DFT results

| compound | space group | system | theory | result |
|---|---|---|---|---|
| LiNi15Si6Te6 | P-31m | - | DFT (r2SCAN) | volume 15.4 Å³ per atom |
| Ta₈Pt₂C₇ (tantalum platinum carbide) | P4/mmm | (001) facet | DFT (r2SCAN) | surface energy 1.16 J/m² |